First-principles data

Formula & System & Theory & Remark & Log10 of the rate of crossing the barrier in s⁻¹ (from the gas at 1 Torr, per free site, 100 °C) & Log10 of the rate of crossing the barrier in s⁻¹ (from the gas at 1 Torr, per free site, 200 °C) & Log10 of the rate of crossing the barrier in s⁻¹ (from the gas at 1 Torr, per free site, 300 °C) & Log10 of the rate of crossing the barrier in s⁻¹ (from the gas at 1 Torr, per free site, 400 °C) & Log10 of the rate constant of crossing the barrier in s⁻¹ (from the adsorbed state, 100 °C) \\
\hline
(101)-oriented alpha-cristobalite SiO2 with a silanol number of 4.9 OH/nm2 (all single silanols) & reaction O-Si(OEt)3* + NH2 → O-Si(OEt)2(OCHMe)* + NH3 (hydrogen abstraction by a radical; following O-H* + Si(OEt)4 → O-Si(OEt)3* + EtOH; the grafted Si is bonded to one O of the surface), calculated in a cell of 1.63 square nanometers & transition-state theory on HSE06-D3(BJ)//r2SCAN+rVV10 with a CCSD(T) cluster correction & not checked against measurements; depends by tenths of an eV on whether the radical is hydrogen-bonded; depends on whether the radical takes a hydrogen bond & -1.3 & -0.4 & 0.2 & 0.7 & 5.3 \\